Simulation summary

Formula & Case & Functional & n(0) (IPA) & IPA birefringence Δn(0) in the static limit & experiment \\
\hline
monoclinic ZrO$_{2}$ & gap: HSE06, wavelength: 589, thickness: 500 & r2SCAN with independent particles and HSE06's gap, at long wavelengths & 2.112 & 0.079 & refractive index = 2.19 (baddeleyite, at 589 nm, single value), size of the birefringence = 0.07 (baddeleyite, single crystal, at 589 nm) \\